Relaxed structures from a DFT study of these cases:
- MoCl5 adsorbed on a full inhibitor layer of hexanethiol (bound by HexSH → C6H13S* + ½ H2; 5.9 per nm²) on bare Mo(110)
- the reaction [C6H13S]* + MoCl5 → Cl* + [C6H13S]MoCl4* at a full inhibitor layer of hexanethiol (bound by HexSH → C6H13S* + ½ H2; 5.9 per nm²) on bare Mo(110)
- the reaction MoCl5 → MoCl4* + Cl* at a full inhibitor layer of hexanethiol (bound by HexSH → C6H13S* + ½ H2; 5.9 per nm²) on bare Mo(110)
- MoCl5 adsorbed on a full inhibitor layer of hexanethiol (bound by HexSH → C6H13S* + ½ H2; 5.9 per nm²), less one molecule per cell, on bare Mo(110)
- the reaction MoCl5 → MoCl5* (between the inhibitors) at a full inhibitor layer of hexanethiol (bound by HexSH → C6H13S* + ½ H2; 5.9 per nm²), less one molecule per cell, on bare Mo(110)
- the reaction [C6H13S]* + MoCl5 → Cl* + [C6H13S]MoCl4* at a full inhibitor layer of hexanethiol (bound by HexSH → C6H13S* + ½ H2; 5.9 per nm²), less one molecule per cell, on bare Mo(110)

They can include metastable forms and reference structures, such as a clean host or a free molecule. Learned potentials proposed many of the starting structures, and made any amorphous part.

A slab (C54Cl5H117Mo89S9, net moment 0.8 μB), relaxed in r2SCAN+rVV10 with the first 44 atoms held:
274
Lattice="12.9631 0 0 -6.1003 11.8623 0 0 0 35" pbc="T T F"
Mo 6.482 0 6
Mo 9.15 0.539 6
Mo 11.819 1.078 6
Mo 1.525 1.618 6
Mo 4.194 2.157 6
Mo 6.863 2.696 6
Mo 9.532 3.235 6
Mo -0.762 3.774 6
Mo 1.906 4.314 6
Mo 4.575 4.853 6
Mo 7.244 5.392 6
Mo -3.05 5.931 6
Mo -0.381 6.47 6
Mo 2.288 7.01 6
Mo 4.957 7.549 6
Mo 7.625 8.088 6
Mo -2.669 8.627 6
Mo 0 9.166 6
Mo 2.669 9.706 6
Mo 5.338 10.245 6
Mo -4.957 10.784 6
Mo -2.288 11.323 6
Mo 0 0 8.223
Mo 2.669 0.539 8.223
Mo 5.338 1.078 8.223
Mo 8.007 1.618 8.223
Mo 10.676 2.157 8.223
Mo 0.381 2.696 8.223
Mo 3.05 3.235 8.223
Mo 5.719 3.774 8.223
Mo 8.388 4.314 8.223
Mo -1.906 4.853 8.223
Mo 0.763 5.392 8.223
Mo 3.431 5.931 8.223
Mo 6.1 6.47 8.223
Mo 8.769 7.01 8.223
Mo -1.525 7.549 8.223
Mo 1.144 8.088 8.223
Mo 3.813 8.627 8.223
Mo 6.482 9.166 8.223
Mo -3.813 9.706 8.223
Mo -1.144 10.245 8.223
Mo 1.525 10.784 8.223
Mo 4.194 11.323 8.223
Mo 6.502 0.003 10.43
Mo 11.788 1.095 10.44
Mo 1.577 1.606 10.409
Mo -0.726 3.769 10.384
Mo 7.264 5.345 10.393
Mo -3.031 5.941 10.423
Mo 4.961 7.536 10.4
Mo 7.6 8.122 10.415
Mo -2.66 8.625 10.443
Mo -5.005 10.786 10.407
Mo 9.169 0.56 10.499
Mo 4.201 2.134 10.471
Mo 6.87 2.687 10.519
Mo 9.521 3.223 10.52
Mo 1.921 4.341 10.477
Mo 4.547 4.82 10.472
Mo -0.36 6.484 10.503
Mo 2.279 6.987 10.462
Mo -0.03 9.142 10.51
Mo 2.662 9.687 10.456
Mo 5.312 10.234 10.453
Mo -2.3 11.3 10.464
Mo 2.594 0.473 12.548
Mo 0.421 2.67 12.495
Mo -1.88 4.879 12.534
Mo 6.086 6.447 12.489
Mo 8.677 7.029 12.468
Mo 6.838 11.856 12.545
Mo 5.751 3.804 12.601
Mo 3.748 8.623 12.558
Mo -1.156 10.262 12.629
Mo 1.41 10.797 12.623
Mo 5.282 0.987 12.71
Mo 10.848 2.241 12.72
Mo 8.45 4.418 12.732
Mo 0.797 5.315 12.708
Mo 3.497 5.988 12.686
Mo 1.127 8.066 12.696
Mo 6.409 9.105 12.72
Mo -3.944 9.712 12.653
Mo 4.126 11.421 12.669
Mo 3.078 3.232 12.826
Mo 7.988 1.709 12.899
Mo -1.569 7.412 12.914
S 9.791 5.979 14.321
S -0.606 3.572 14.433
S 5.241 7.551 14.391
Cl -2.432 9.235 14.436
S 7.531 10.504 14.437
S 3.662 1.548 14.46
S 7.207 3.429 14.531
Cl 3.212 9.979 14.512
S 9.913 1.084 14.56
S 2.583 4.825 14.595
Cl 6.844 0.351 14.714
S 0.08 7.538 14.817
Mo 0.829 9.752 14.958
H 0.068 1.754 15.838
H 7.123 7.466 15.791
C 0.061 2.83 16.017
H 1.098 3.164 16.05
H 4.51 4.771 16.04
C 6.084 7.217 16.006
H 4.666 11.246 15.991
H 5.316 1.338 16.111
H 0.351 5.524 16.087
C 10.005 5.718 16.14
H 6.021 6.136 16.134
H -3.733 10.443 16.103
C 10.562 0.436 16.189
C 4.323 1.77 16.181
H 8.805 3.056 16.23
C 3.497 5.144 16.211
H -1.903 5.47 16.23
C -4.801 10.228 16.16
H 4.427 2.847 16.28
C 7.715 3.031 16.267
H 3.545 6.231 16.291
C 0.554 6.569 16.31
H 1.627 6.734 16.34
H 8.053 9.156 16.327
H 11.505 0.945 16.354
H 7.425 1.99 16.403
H 9.432 4.818 16.353
Cl -0.855 10.348 16.681
H 8.607 7.184 16.877
H -2.68 7.701 16.958
H 8.628 0.219 17.113
H 11.165 3.086 17.071
C -3.343 6.84 17.086
H 5.741 9.032 17.101
Cl 2.111 9.328 17.126
H 3.443 0.081 17.155
H 0.929 0.219 17.173
C -0.729 3.264 17.236
H 4.403 7.928 17.154
C 5.497 7.969 17.18
H 2.778 3.437 17.291
H 7.414 4.92 17.284
H 6.455 10.942 17.285
C -5.42 11.022 17.286
C 9.626 0.592 17.366
C 3.631 1.132 17.366
H 6.062 3.806 17.391
C 7.154 3.864 17.396
H -0.622 4.345 17.369
C 2.828 4.516 17.421
H 1.794 4.854 17.488
H -0.268 8.164 17.482
H 2.671 1.602 17.603
H 9.534 1.647 17.629
C -0.083 7.096 17.587
H -1.045 6.621 17.745
H 5.575 0.854 18.211
H 3.994 10.615 18.369
C 4.605 1.242 18.546
H -0.515 1.518 18.476
C -0.295 2.586 18.528
H 5.742 6.332 18.539
C 9.684 6.292 18.518
H 1.834 7.047 18.547
C 5.995 7.396 18.502
H 7.089 7.438 18.543
H -3.769 10.436 18.542
H 0.792 2.668 18.642
H -2.408 5.634 18.617
C -4.863 10.475 18.6
C 4.026 11.686 18.585
C 7.697 3.314 18.717
H 8.791 3.412 18.713
H 4.566 4.514 18.702
H 8.822 5.641 18.679
H 7.772 9.435 18.693
H 11.169 0.085 18.784
H 7.495 2.238 18.762
H 4.759 2.299 18.794
C 3.515 4.814 18.753
C 0.789 6.879 18.821
H 3.517 5.894 18.939
H 0.708 5.842 19.166
H -2.461 8.074 19.424
H 10.9 3.194 19.605
C -3.226 7.319 19.641
H 0.6 8.85 19.629
H -1.943 11.272 19.559
H 2.143 11.837 19.61
C -0.974 3.195 19.75
H 8.791 7.863 19.705
H 4.317 8.086 19.655
C 5.413 8.087 19.727
H 5.705 9.144 19.733
C 9.307 0.13 19.83
H 1.191 0.404 19.797
C 4.209 0.478 19.799
H 2.892 3.013 19.757
H -0.686 4.252 19.829
C -5.28 11.236 19.848
C 2.846 4.096 19.923
H 1.781 4.35 19.949
H 7.276 5.054 19.934
H 6.592 11.312 19.888
H 6.072 3.789 20.034
C 7.15 3.966 19.977
C 0.458 7.818 19.972
H 3.207 0.776 20.131
H 9.422 1.192 20.082
H -0.595 7.722 20.253
H 6.202 0.431 20.586
C 5.197 0.692 20.938
H -1.964 6.143 20.919
H 2.379 7.636 20.9
H 3.287 10.11 20.862
H 11.92 1.465 21.021
C -0.632 2.48 21.049
H 5.524 6.374 21.011
C -2.939 6.642 20.978
C 5.848 7.42 21.026
C 3.604 11.145 21.033
H 0.455 2.363 21.113
H 8.903 3.573 21.14
H 9.293 5.84 21.133
H 6.944 7.388 21.063
H -3.703 10.426 21.063
C -4.787 10.566 21.122
H 4.697 11.113 21.108
H 5.23 1.759 21.192
C 7.821 3.426 21.234
C 1.326 7.55 21.194
H 7.747 9.56 21.172
H 7.669 2.343 21.285
H 4.531 4.195 21.252
C 3.461 4.418 21.278
H 3.381 5.494 21.465
H 1.186 6.51 21.518
H -2.287 8.432 22.014
H 1.148 9.533 22.044
H -1.241 10.671 21.952
C -2.963 7.587 22.17
C -1.238 11.74 22.18
H 2.893 2.567 22.251
C -1.137 3.208 22.286
H 10.738 3.306 22.273
H -0.721 4.218 22.343
H -3.962 7.997 22.331
H 4.22 8.12 22.277
C 5.313 8.102 22.277
H 5.656 9.137 22.34
H 1.939 11.75 22.287
C 3.028 11.668 22.341
H 1.4 0.472 22.378
C 2.814 3.645 22.418
C 1.037 8.491 22.354
C -5.14 11.333 22.388
H 1.753 3.889 22.508
C 7.324 4.076 22.518
H 7.458 5.161 22.491
H 6.741 11.456 22.489
H 3.874 0.136 22.566
H 9.52 0.802 22.564
H 6.26 3.88 22.674
H 0.015 8.363 22.717
H 5.587 0.043 22.981
H -2.659 7.079 23.088
H -0.861 2.681 23.202
H 5.638 7.586 23.183
H 1.712 8.32 23.197
H 3.27 11.014 23.181
H -4.779 10.818 23.281
H 7.86 3.694 23.39
H 3.288 3.868 23.376

A slab (C54Cl5H117Mo89S9, net moment 1 μB), relaxed in r2SCAN+rVV10 with the first 44 atoms held:
274
Lattice="12.9631 0 0 -6.1003 11.8623 0 0 0 35" pbc="T T F"
Mo 6.482 0 6
Mo 9.15 0.539 6
Mo 11.819 1.078 6
Mo 1.525 1.618 6
Mo 4.194 2.157 6
Mo 6.863 2.696 6
Mo 9.532 3.235 6
Mo -0.762 3.774 6
Mo 1.906 4.314 6
Mo 4.575 4.853 6
Mo 7.244 5.392 6
Mo -3.05 5.931 6
Mo -0.381 6.47 6
Mo 2.288 7.01 6
Mo 4.957 7.549 6
Mo 7.625 8.088 6
Mo -2.669 8.627 6
Mo 0 9.166 6
Mo 2.669 9.706 6
Mo 5.338 10.245 6
Mo -4.957 10.784 6
Mo -2.288 11.323 6
Mo 0 0 8.223
Mo 2.669 0.539 8.223
Mo 5.338 1.078 8.223
Mo 8.007 1.618 8.223
Mo 10.676 2.157 8.223
Mo 0.381 2.696 8.223
Mo 3.05 3.235 8.223
Mo 5.719 3.774 8.223
Mo 8.388 4.314 8.223
Mo -1.906 4.853 8.223
Mo 0.763 5.392 8.223
Mo 3.431 5.931 8.223
Mo 6.1 6.47 8.223
Mo 8.769 7.01 8.223
Mo -1.525 7.549 8.223
Mo 1.144 8.088 8.223
Mo 3.813 8.627 8.223
Mo 6.482 9.166 8.223
Mo -3.813 9.706 8.223
Mo -1.144 10.245 8.223
Mo 1.525 10.784 8.223
Mo 4.194 11.323 8.223
Mo 4.234 2.152 10.384
Mo -0.745 3.715 10.41
Mo 1.923 4.315 10.428
Mo -3.042 5.918 10.407
Mo -0.408 6.501 10.419
Mo 2.29 7.006 10.446
Mo 7.617 8.085 10.441
Mo -0.046 9.166 10.407
Mo 5.344 10.246 10.422
Mo -2.308 11.338 10.435
Mo 0.436 11.854 10.408
Mo 9.146 0.522 10.457
Mo 11.827 1.065 10.512
Mo 1.542 1.616 10.478
Mo 6.875 2.735 10.472
Mo 9.505 3.204 10.476
Mo 4.591 4.865 10.506
Mo 7.24 5.377 10.468
Mo 4.923 7.524 10.512
Mo -2.694 8.616 10.455
Mo 2.663 9.682 10.474
Mo -4.936 10.823 10.507
Mo 5.374 1.058 12.487
Mo 3.026 3.264 12.543
Mo -1.917 4.82 12.5
Mo 0.677 5.396 12.463
Mo 1.447 10.725 12.545
Mo 10.708 2.133 12.645
Mo 8.705 7.023 12.59
Mo 3.8 8.658 12.635
Mo 6.397 9.171 12.601
Mo -1.168 10.246 12.554
Mo 0.043 0.024 12.702
Mo 2.839 0.638 12.717
Mo 5.738 3.714 12.707
Mo 8.445 4.371 12.684
Mo 6.083 6.476 12.672
Mo -1.59 7.482 12.714
Mo 1.009 8.101 12.656
Mo -3.847 9.792 12.683
Mo 4.172 11.283 12.731
Mo 8.036 1.628 12.811
Mo 0.346 2.752 12.753
Mo 3.38 5.816 12.948
S 1.806 4.385 14.329
S 4.349 1.974 14.42
S -2.806 5.971 14.356
Cl 2.502 7.629 14.44
S -0.493 8.882 14.444
S 2.492 11.807 14.442
Cl 8.137 8.392 14.54
S -4.227 11.366 14.539
S 7.501 3.233 14.59
Cl 5.707 10.83 14.679
S -1.137 2.765 14.758
S 5.045 6.08 14.796
Mo 5.731 8.321 14.963
H 5.023 0.175 15.849
H -1.081 6.141 15.917
C 5.029 1.254 16.009
H 6.07 1.579 16.023
H 0.401 1.514 16.13
H 9.397 3.256 16.075
C 1.982 4.056 16.138
H 5.253 4.084 16.097
C -2.11 5.811 16.058
H 1.204 8.932 16.105
H -3.472 9.737 16.083
C 9.176 0.193 16.181
H 11.794 0.748 16.166
C -0.669 1.708 16.214
C 8.375 3.614 16.217
H -2.085 4.733 16.217
C 0.154 8.641 16.167
C -3.613 10.811 16.209
H 4.041 11.559 16.166
H 9.334 1.267 16.251
H 1.491 3.095 16.289
H 3.053 3.908 16.257
H 8.404 4.703 16.259
C 5.465 5.131 16.305
H 0.128 7.563 16.333
H 6.539 5.276 16.386
H -2.642 11.271 16.357
Cl 4.007 8.959 16.598
H 0.398 5.271 16.945
H 1.976 6.052 16.965
H 3.179 1.562 17.054
C 1.463 5.096 17.112
H 9.063 6.395 17.127
H -2.667 7.613 17.099
H 7.39 10.765 17.1
C 4.25 1.715 17.223
C -2.817 6.533 17.177
Cl 6.947 7.996 17.184
H 2.122 10.43 17.191
H -0.328 10.461 17.186
H 7.685 1.933 17.35
H -1.609 9.263 17.268
C -0.526 9.391 17.289
H 4.382 2.794 17.351
C 7.691 3.017 17.436
H 4.686 6.79 17.401
C -4.559 11.087 17.358
C 2.315 11.487 17.36
H 7.452 0.113 17.53
C -1.039 2.431 17.495
H 10.833 2.512 17.543
H 6.644 3.321 17.459
H -0.668 3.46 17.469
C 4.773 5.713 17.525
H 1.504 0.297 17.561
H 3.763 5.33 17.6
H 4.225 11.241 18.277
H -4.121 9.263 18.389
H -1.635 11.82 18.441
C 4.656 1.03 18.519
C 1.693 4.567 18.534
H -2.479 4.923 18.546
C -2.289 6 18.505
H -1.198 6.098 18.531
H 2.706 4.156 18.606
H 6.6 5.559 18.625
C 0.033 8.873 18.614
H 1.128 8.901 18.579
C -4.11 10.335 18.608
C 3.247 11.642 18.568
H 5.734 1.137 18.675
H 0.562 1.715 18.741
H 1.035 3.713 18.704
H -0.23 7.815 18.707
H 12.106 0.698 18.772
H 9.499 0.846 18.777
C -0.534 1.744 18.758
H 9.378 3.109 18.783
C 8.321 3.386 18.779
C 5.53 5.449 18.821
H 8.291 4.471 18.924
H -3.078 10.605 18.85
H 5.37 4.418 19.16
H 2.832 1.563 19.542
H 2.081 6.479 19.458
H 5.404 7.434 19.601
H 2.765 9.85 19.636
H 6.929 10.458 19.561
C 3.916 1.602 19.723
C 1.51 5.566 19.667
H 0.462 5.875 19.735
H 8.98 6.64 19.666
C -2.887 6.66 19.737
H 7.688 1.606 19.81
H 4.162 2.667 19.823
H -2.613 7.721 19.76
C -0.456 9.614 19.848
C -4.98 10.608 19.827
H -0.133 10.659 19.804
C 2.821 10.926 19.839
C 7.626 2.693 19.948
H 6.558 2.937 19.938
C 5.169 6.418 19.939
H -1.551 9.638 19.852
C -0.994 2.444 20.029
H -0.77 3.518 19.963
H 10.878 2.374 20.102
H 4.092 6.396 20.134
H 1.818 11.242 20.148
H -4.877 11.659 20.12
H 4.806 10.892 20.643
H 8.019 8.692 20.795
H 3.006 4.691 20.934
C 4.244 0.887 21.025
H 10.226 4.925 20.987
C 1.947 4.968 21.001
C -2.437 5.977 21.022
H 7.002 6.136 21.003
C -4.626 9.717 21.012
C 3.8 11.168 20.981
H -2.219 11.718 20.972
H 5.334 0.818 21.124
H -1.34 5.966 21.056
H 1.124 8.883 21.104
C 0.033 8.973 21.138
H -3.535 9.675 21.119
H 9.937 0.38 21.202
H 0.722 1.927 21.198
H 1.407 4.029 21.163
C 5.927 6.108 21.222
H -0.35 7.948 21.186
C -0.369 1.877 21.295
H 9.275 2.843 21.316
C 8.201 3.05 21.312
H 12.352 0.813 21.376
H 8.098 4.127 21.479
H 5.711 5.078 21.536
H 2.245 6.848 22.04
H 5.805 8.102 22.053
H 3.447 9.318 22.051
H 2.575 1.612 22.208
C 1.734 5.894 22.189
H 6.641 10.285 22.242
C 3.454 10.394 22.244
H 7.639 1.207 22.307
C 3.666 1.574 22.253
H 4.024 2.605 22.332
H 0.673 6.113 22.336
C -2.978 6.628 22.286
H 8.892 6.636 22.288
C -5.235 10.195 22.322
C 7.537 2.287 22.449
C 5.611 7.071 22.356
H -2.645 7.665 22.368
C -0.378 9.732 22.391
H 0.027 10.748 22.387
H 6.469 2.513 22.504
H -0.587 3.675 22.493
H -1.466 9.82 22.464
C -0.808 2.605 22.557
H 4.559 7.004 22.645
H 2.464 10.669 22.618
H -4.846 11.18 22.594
H 11.078 2.503 22.715
H 4.175 10.581 23.043
H 2.112 5.45 23.113
H 7.944 9.508 23.143
H 3.942 1.052 23.171
H -2.647 6.098 23.182
H 6.212 6.866 23.245
H -0.022 9.234 23.295
H -0.306 2.212 23.443
H 7.98 2.539 23.415

A slab (C48ClH104Mo88S8), relaxed in r2SCAN+rVV10 with the first 44 atoms held:
249
Lattice="12.9631 0 0 -6.1003 11.8623 0 0 0 35" pbc="T T F"
Mo 6.482 0 6
Mo 9.15 0.539 6
Mo 11.819 1.078 6
Mo 1.525 1.618 6
Mo 4.194 2.157 6
Mo 6.863 2.696 6
Mo 9.532 3.235 6
Mo -0.762 3.774 6
Mo 1.906 4.314 6
Mo 4.575 4.853 6
Mo 7.244 5.392 6
Mo -3.05 5.931 6
Mo -0.381 6.47 6
Mo 2.288 7.01 6
Mo 4.957 7.549 6
Mo 7.625 8.088 6
Mo -2.669 8.627 6
Mo 0 9.166 6
Mo 2.669 9.706 6
Mo 5.338 10.245 6
Mo -4.957 10.784 6
Mo -2.288 11.323 6
Mo 0 0 8.223
Mo 2.669 0.539 8.223
Mo 5.338 1.078 8.223
Mo 8.007 1.618 8.223
Mo 10.676 2.157 8.223
Mo 0.381 2.696 8.223
Mo 3.05 3.235 8.223
Mo 5.719 3.774 8.223
Mo 8.388 4.314 8.223
Mo -1.906 4.853 8.223
Mo 0.763 5.392 8.223
Mo 3.431 5.931 8.223
Mo 6.1 6.47 8.223
Mo 8.769 7.01 8.223
Mo -1.525 7.549 8.223
Mo 1.144 8.088 8.223
Mo 3.813 8.627 8.223
Mo 6.482 9.166 8.223
Mo -3.813 9.706 8.223
Mo -1.144 10.245 8.223
Mo 1.525 10.784 8.223
Mo 4.194 11.323 8.223
Mo 9.154 0.527 10.449
Mo 1.534 1.612 10.429
Mo 4.219 2.127 10.437
Mo -0.751 3.742 10.43
Mo 1.912 4.301 10.45
Mo 4.546 4.849 10.422
Mo 7.622 8.114 10.415
Mo -2.656 8.617 10.441
Mo 5.362 10.249 10.405
Mo 6.519 0.011 10.487
Mo 11.815 1.098 10.466
Mo 6.86 2.713 10.456
Mo 9.498 3.23 10.504
Mo 7.23 5.405 10.47
Mo -3.046 5.931 10.451
Mo -0.386 6.49 10.466
Mo 2.297 6.995 10.451
Mo 4.946 7.537 10.463
Mo -0.015 9.154 10.473
Mo 2.667 9.684 10.473
Mo -4.949 10.805 10.454
Mo -2.273 11.33 10.452
Mo 0.024 0.009 12.617
Mo 3.02 3.241 12.565
Mo 5.707 3.808 12.572
Mo -1.892 4.85 12.559
Mo 0.728 5.377 12.565
Mo 6.089 6.49 12.561
Mo 8.712 7.057 12.563
Mo 3.893 8.709 12.573
Mo 6.448 9.155 12.587
Mo -3.818 9.743 12.584
Mo -1.179 10.244 12.596
Mo 1.465 10.761 12.637
Mo 4.196 11.328 12.585
Mo 2.673 0.561 12.653
Mo 5.268 1.075 12.675
Mo 10.708 2.149 12.685
Mo 0.337 2.689 12.691
Mo 3.426 5.948 12.72
Mo 1.138 8.068 12.713
Mo 7.984 1.657 12.783
Mo 8.418 4.391 12.757
Mo -1.554 7.517 12.773
S -3.034 5.968 14.349
S 8.843 0.042 14.371
S 7.087 3.212 14.42
S 2.202 4.544 14.385
S 7.652 10.29 14.424
S -0.33 8.78 14.485
Cl 2.969 7.71 14.61
S 3.874 1.149 14.709
S -1.026 2.867 14.716
H -2.339 10.707 15.508
H 7.502 8.255 15.609
H 5.176 9.289 15.769
H 11.915 0.703 15.865
H -0.028 6.913 15.916
C 7.319 9.279 15.949
C -2.222 11.678 15.997
C -0.745 1.716 16.147
H 10.037 4.453 16.14
C -0.015 7.986 16.133
C 8.92 0.195 16.204
H 3.056 3.37 16.233
C 7.106 3.452 16.246
C 2.75 4.418 16.16
C 10.086 5.543 16.15
H 0.334 1.709 16.332
H 3.636 5.053 16.252
H 8.634 1.226 16.417
H 6.822 4.499 16.373
H -1.858 5.818 16.425
H 1.006 8.264 16.404
H 9.974 0.067 16.455
H 5.152 2.632 16.531
H -1.238 11.712 16.477
H -4.296 11.828 16.485
H 8.139 3.326 16.58
H 8.053 6.035 16.636
C 5.935 9.411 16.55
H 0.922 11.126 16.619
H -4.87 9.555 16.669
H 6.441 1.498 16.848
H 0.693 4.438 16.784
H -2.021 8.226 16.843
H 2.311 10.059 16.794
C 2.766 0.079 16.997
C 6.144 2.544 16.982
H 5.802 10.412 16.979
C 1.959 11.08 16.973
H 10.384 2.329 17.065
C 9.049 6.138 17.078
C 1.669 4.753 17.173
H 9.206 7.214 17.207
H 5.857 7.357 17.159
C -0.999 8.385 17.203
H 2.809 1.124 17.326
C 11.446 2.278 17.33
H 1.613 5.838 17.316
H -0.909 9.457 17.404
H -1.208 3.318 17.488
C 5.771 8.346 17.631
H 3.616 8.306 17.739
H -3.228 9.982 17.889
C -3.286 11.027 18.216
H 1.914 2.972 18.344
H 8.99 4.35 18.272
H -0.857 6.521 18.277
H 6.613 8.418 18.334
C 9.104 5.429 18.431
C 4.472 8.407 18.42
H 11.378 0.451 18.487
C 6.076 2.885 18.466
C 1.935 4.058 18.507
C -0.758 7.594 18.485
H -5.41 11.064 18.54
C 2.045 11.427 18.458
H 7.826 0.606 18.596
C 11.595 1.517 18.641
H 5.717 3.917 18.583
H 4.172 1.946 18.796
H 2.954 4.292 18.848
H 0.283 7.736 18.802
H -2.364 11.212 18.783
H 3.097 11.398 18.767
H 7.085 2.865 18.9
H 10.103 5.553 18.864
H 4.376 9.393 18.898
H -0.327 1.565 18.979
H 7.056 5.764 18.995
H 4.477 6.339 19.002
H 5.546 0.918 19.147
H 0.174 10.568 19.1
C -4.492 11.194 19.129
C 5.172 1.945 19.247
H -0.077 4.228 19.26
H -2.726 7.868 19.299
H 1.554 9.496 19.266
H 9.634 2.013 19.371
C 8.054 5.886 19.432
C 1.234 10.537 19.385
H 1.575 0.363 19.507
C 4.417 7.322 19.489
C 0.947 4.415 19.609
H 8.164 6.961 19.628
C -1.686 7.981 19.625
C 10.674 2.07 19.722
H 1.001 5.489 19.819
H 2.268 7.308 19.758
H 10.879 3.14 19.864
H -1.562 9.046 19.853
H -4.439 9.2 19.904
H 5.311 7.401 20.118
C -4.504 10.22 20.298
C 3.175 7.389 20.363
H 8.051 4.047 20.541
H 6.312 10.182 20.586
C 5.052 2.297 20.723
H 1.07 2.565 20.69
C 8.133 5.12 20.747
H -1.62 6.097 20.654
H 4.627 3.304 20.817
C 1.382 10.956 20.842
H 7.154 0.135 20.946
H 10.622 0.278 20.902
C 1.191 3.636 20.895
C -1.463 7.157 20.886
H 3.129 8.339 20.903
H -3.601 10.364 20.903
H 3.19 1.242 21.06
C 10.79 1.35 21.057
H 3.153 6.583 21.102
H 2.446 10.951 21.108
H 6.053 2.352 21.169
H 2.237 3.766 21.201
H 9.126 5.263 21.188
H -0.413 7.239 21.189
C 7.221 10.347 21.172
H 6.061 5.342 21.341
H 4.63 0.297 21.435
H 11.817 1.442 21.428
C 4.195 1.298 21.487
H -0.458 10.076 21.574
H -5.815 11.345 21.611
H 8.784 1.785 21.75
H -0.779 3.941 21.75
C 7.059 5.532 21.744
H -3.419 7.534 21.745
H 0.952 9.041 21.761
C 0.608 10.076 21.812
C 0.271 4.048 22.035
H 7.123 6.6 21.973
C -2.366 7.574 22.038
H 7.228 9.623 21.99
C 9.815 1.88 22.1
H 9.994 2.939 22.304
H 0.43 5.094 22.307
H -2.155 8.599 22.352
H 4.095 1.565 22.541
H 7.149 4.983 22.683
H 0.719 10.417 22.842
H 0.436 3.44 22.927
H -2.237 6.925 22.907
H 9.898 1.338 23.044

A molecule (C6Cl4H13MoS, net moment 1 μB), relaxed in r2SCAN+rVV10:
25
C6Cl4H13MoS
C 0.994 0.131 2.581
C -0.508 -0.111 2.491
C -0.879 -1.436 1.824
C -0.309 -1.629 0.419
C -0.723 -0.529 -0.553
C -0.174 -0.799 -1.945
S -0.603 0.518 -3.132
H 1.212 1.036 3.149
H 1.446 0.25 1.595
H 1.496 -0.704 3.078
H -0.981 0.72 1.958
H -0.939 -0.102 3.496
H -0.528 -2.261 2.454
H -1.969 -1.523 1.782
H -0.637 -2.6 0.032
H 0.784 -1.671 0.461
H -0.344 0.436 -0.209
H -1.814 -0.449 -0.594
H 0.908 -0.92 -1.936
H -0.626 -1.694 -2.383
Mo 0.643 2.366 -2.935
Cl -0.759 3.297 -4.522
Cl -0.126 3.79 -1.368
Cl 2.371 2.477 -4.38
Cl 2.064 1.408 -1.362
